Crystal, Space group, Functional, Result
Pt6Ga8Al, "R-3, no. 148", r²SCAN, N_5d(EF) of Pt in states/(eV·Pt atom) 0.13; N_4s(EF) of Ga in states/(eV·Ga atom) 0.10; N_4p(EF) of Ga in states/(eV·Ga atom) 0.13; N_3p(EF) of Al in states/(eV·Al atom) 0.16
ScTiGa, "P4/nmm, no. 129", r²SCAN, hyperbolic bandwidth 0.00 eV; average interband ε₂ between 800 and 2500 nm 32
Pd12CuBi3, "P4/mmm, no. 123", r²SCAN, R(450 nm) 64 %; R(550 nm) 67 %; R(633 nm) 65 %; R(650 nm) 65 %
anorthite (CAS2), "P-1, no. 2", r2SCAN shifted to the HSE06 gap, "photon energy hν at the 1 per micron onset of direct absorption 7.51 eV; calculated absorption threshold measured from the band-gap energy 0.79 eV; photon energy hν at the 10 per micron onset of direct absorption 8.36 eV; linear absorption coefficient (direct transitions, 589 nm) 0.00 per μm; maximum theoretical PV efficiency for a 0.5-micrometer-thick absorber (direct absorption only) 0.0 %"
C7H13Cl2Mo2NO6, P-1, r2SCAN+rVV10, energy above the convex hull 160 meV per atom; cohesive energy of the solid 4.60 eV atom⁻¹; crystallographic density Dx 2.36 g/cm^3
Ta2Cr3Mn, R-3m, r²SCAN, shortest Cr–Cr distance 2.41 Å; nearest-neighbour bond length d(Cr–Mn) 2.47 Å; nearest-neighbour bond length d(Ta–Mn) 2.83 Å
Hf3Pt12In, "P4/mmm, no. 123", r²SCAN, indium 5p occupation number per atom 2.1; barycentre of the filled part of the In 5p band referenced to the Fermi energy -4.74 eV
Hf2ON2, P1, r²SCAN, nearest-neighbour bond length d(Hf–N) 2.05 Å; nearest-neighbour bond length d(Hf–O) 2.10 Å
Li5BrCl4, C2/m, HSE06, calculated Eg^dir 6.90 eV; bandgap calculated with spin–orbit coupling (SOC) 6.77 eV
LaCo2Al9, "P6/mmm, no. 191", r²SCAN, imaginary dielectric function ε2 (interband only) at 0.5 eV 36; imaginary dielectric function ε2 (interband only) at 0.75 eV 26; imaginary dielectric function ε2 (interband only) at 1 eV 29; imaginary dielectric function ε2 (interband only) at 1.25 eV 38; imaginary dielectric function ε2 (interband only) at 1.5 eV 48; imaginary dielectric function ε2 (interband only) at 2 eV 32
Sc2NiIr, "Fm-3m, no. 225", r²SCAN, calculated band-gap energy 0.0 eV
CsCe2Se6, "Immm, no. 71", r2SCAN+rVV10, barycentre of the filled part of the Se 4p band referenced to the Fermi energy -2.75 eV
Na6PtGe2, "R-3m, no. 166", r²SCAN, lightness (L*) 65; CIE 1976 a* coordinate -2; b* value 1; chroma in the CIE L*a*b* colour space 2
CaCeAg2Cl8, "P2/m, no. 10", r2SCAN+rVV10, mean Bader basin volume V_Bader of Ag 19.1 Å3; mean Bader basin volume V_Bader of Ca 13.2 Å3; mean Bader basin volume V_Bader of Ce 18.0 Å3; mean Bader basin volume V_Bader of Cl 30.8 Å3
LiPaI6, "C2, no. 5", HSE06, calculated band-gap energy 2.4 eV
MgZrGaAl, "Pmmm, no. 47", r²SCAN, R(450 nm) 53 %; R(550 nm) 54 %; R(633 nm) 50 %; R(650 nm) 50 %
ZnInBrCl2, "P21/m, no. 11", r2SCAN+rVV10, hole effective mass mh* at 3° from [001] 0.79 m_e; effective hole mass parallel to b 2.5 m_e; effective hole mass along a direction tilted 3° from the normal to the b–c plane 3.0 m_e
Zr2ZnGa9, "P4/mmm, no. 123", r²SCAN, worst-axis ρ0λ 13.2 ×10⁻¹⁶ Ω m²
S5I2O18, "C2/c, no. 15", r2SCAN+rVV10, ΔEf -1.0 eV atom⁻¹
GaGe2Sb, "I-42d, no. 122", r²SCAN, electronic band gap at the r2SCAN level without SOC 0.06 eV
C7H3NO5W, "P21/c, no. 14", r2SCAN+rVV10, mean Bader basin volume V_Bader of W 13.2 Å3; mean Bader basin volume V_Bader of C 11.1 Å3; mean Bader basin volume V_Bader of O 19.2 Å3; mean Bader basin volume V_Bader of N 18.6 Å3; mean Bader basin volume V_Bader of H 6.3 Å3
RbLuGeSe3, "P21/m, no. 11", r2SCAN+rVV10, density of states effective mass for electrons 1.4 m_e; effective density of states in the conduction band at 300 K 4.3e+19 cm⁻³; gap to the next-higher conduction band 0.84 eV; hole effective mass 0.91 m_e; mdh* 3.4 m_e; effective DOS Nv (T = 300 K) 1.6e+20 cm⁻³
LiCuF5, "C2/c, no. 15", r2SCAN shifted to the HSE06 gap, long-wavelength refractive index 2.25; ε_inf 5.08; real part of the complex refractive index at 589 nm 3.24; long-wavelength birefringence 0.996; birefringence Δn at 589 nm 2.804; photon energy hν at the 1 per micron onset of direct absorption 2.32 eV
Y9Mg5Pt4, "P4/mmm, no. 123", r²SCAN, R(450 nm) 48 %; R(550 nm) 50 %; R(633 nm) 53 %; R(650 nm) 54 %